RPBE//r2SCAN+rVV10 predicts that the etch step (*CH2)2(*O)SiF + HF(g) → (*CH2)(*O)SiF2 + *CH3 (HF breaking the Si-C back bond; CH2 in place of two of the site's O neighbours) on α-cristobalite SiO$_{2}$(101) with a single-silanol density of 4.9 × 10^14 cm⁻² (cell area 1.63 nm²) (remark: r2SCAN+rVV10 missed its lab check on barriers) has an activation energy from the adsorbed state of 2.30 eV, an E$_{TS}$ relative to the separated reactants of 1.94 eV and a reverse activation barrier, E$_{a}$,rev of 2.22 eV. DFT-PBEsol gives the Σ55 (9-52)[11-2] symmetric tilt grain boundary in bcc Mo (remark: not checked against measurements) a separation work of 4.74 J m-2. LAK ΔSCF on r2SCAN geometries predicts that an In atom (with a share of the trapped electrons; neighbours O at 2.14, 2.18 and 2.31 Å; nearest metal Ga at 2.70 Å; 3.66 Å from the defect) at interstitial H (charge -1; as a hydroxyl; nearest metals In at 2.6 Å, In at 2.8 Å, Ga at 2.9 Å, Ga at 3.0 Å and Ga at 3.4 Å) in amorphous In-Ga oxide (In:Ga = 1:2) (remark: not checked against measurements; a learned potential made the glass; metals trap two of the electrons, and in HSE06 such forms are almost never as stable as charge +1; without the cell's charged background, about 0.2 eV higher per unit of positive charge) has an In 3d BE shift vs. mean In BE of the defect-free film of 0.32 eV. DFT-r2SCAN gives an In atom (bonded to 7 O; to 6 O without the defect; 3.90 Å from the defect) at an O vacancy holding one H (charge -1; as H on metal; the missing O was bonded to 3 In; nearest metals In at 2.1 Å, In at 2.2 Å, In at 2.4 Å, Ga at 2.9 Å and In at 3.5 Å) in amorphous In-Ga-Zn-O (In:Ga:Zn = 10:1:1) (remark: not checked against measurements; a learned potential made the glass; it may ionize in a larger cell; metals trap two of the electrons, and in HSE06 such forms are almost never as stable as charge +1; includes a lasting rearrangement of the glass; without the cell's charged background, about 0.2 eV higher per unit of positive charge; with the core hole its sign may differ) an initial-state indium 1s core-electron binding energy minus its mean value in the film without defects of -0.13 eV and an initial-state contribution to the In 1s binding energy shift, referenced to the same atom with no defect present of 0.05 eV. rev-vdW-DF2 gives AlMe2Cl adsorbed on Ru(0001), with a quarter layer of O in hcp hollows (2×2) (coverage 0.99 × 10¹⁴ cm⁻², molecular state) (remark: not checked against measurements; counts from the monomer, though the vapour can be largely dimers) an E$_{ad}$ (negative values indicate attraction to the surface) of -2.03 eV. r2SCAN+rVV10 predicts that tetragonal (P42/nmc) ZrO2 with La on 12.5% of the cation sites and compensating vacancies on 3.12% of the O sites (clamped to the polar phase's (001) plane at +2% biaxial strain, in its own lowest orientation, one quasi-random Zr28La4O62 cell) (remark: not checked against measurements; the tetragonal cell is distorted, and is tetragonal only on average) has a pseudocubic short-axis length of 5.104 Å, an intermediate pseudocubic lattice parameter of 5.243 Å and a length of the longest pseudocubic cell edge of 5.380 Å. HISS gives an O vacancy near the interface between monoclinic HfO$_{2}$(001) and amorphous SiO$_{2}$, HfO$_{2}$ on top (0.2 Å into the monoclinic HfO2 from interface 1, total charge +1, reaction: H in the O vacancy → the vacancy + H on a nearby anion) (remark: one path at one site in one model; a route with other bond changes is lower; an end point may not be fully relaxed; the path dips below its start; not checked against measurements) an activation energy of the forward reaction of 2.41 eV. ωB97M-V/SMD//B3LYP-D4 gives the aqueous oxidation of the Si-H bond of Si(BH3⁻)(SiH3)(OH)-H (a cluster model of silicon with boron) by HO2⁻ (3 extra explicit H2O, [etchant] = 1 M, multistep oxidation pathway) (remark: this method missed its lab check; continuum solvation is poor at so high a charge) a gas-phase electronic contribution to the activation free energy at 25 °C of 228.7 kJ/mol, a continuum solvation contribution to ΔG‡ at 25 °C of -194.0 kJ/mol, a ΔZPE term of the free-energy barrier ΔG‡ at 25 °C of 4.7 kJ/mol, a thermal enthalpy term in the activation free energy at 25 °C of -1.0 kJ/mol and a −TΔS contribution to ΔG‡ at 25 °C of 53.8 kJ/mol. HSE06 on r2SCAN+rVV10 geometries predicts that antipolar orthorhombic (Pbca) ZrO$_{2}$ doped with 18.8 cat.% Ti (fully relaxed Zr$_{26}$Ti$_{6}$O$_{64}$ supercell, one special quasi-random structure) (remark: not checked against measurements) has a calculated E$_{gap}$ (counting any defect levels) of 4.30 eV. PBEsol ΔSCF on r2SCAN geometries gives the $\mathrm{As_{Ge}}$-$\mathrm{As_{Ge}}$ associate in Ge (at the measured lattice, charge 0, atom: As with 3 Ge at 2.42 Å, part of the defect) (remark: such values missed their lab check; one k-point can split like atoms by about 0.3 eV; less sure, as charge may have moved towards the hole) a ΔE$_{B}$(As 3d) relative to As_Ge (q = +1) of -1.07 eV. LAK on r2SCAN geometries gives an O atom (bonded to 3 In and 1 Ga at 1.83 to 2.58 Å) in amorphous In-Ga-Zn-O (In:Ga:Zn = 2:1:1) (undefected host, quenched structure no. 5) (remark: such values missed their lab check; a learned potential made the glass) a C_Q (e²qQ/h) of ¹⁷O of 3.43 MHz. r2SCAN on r2SCAN+rVV10 geometries predicts that reacted AlEt3 (split into C2H5Al (on O) and 2 × C2H5 (on Al)) on bare α-Al2O3(0001) (coverage 0.73 per nm²) (remark: other products may be lower) has a vacuum level (VL) shift due to the adsorbate, referenced to the adsorbate-free surface of 0.75 eV.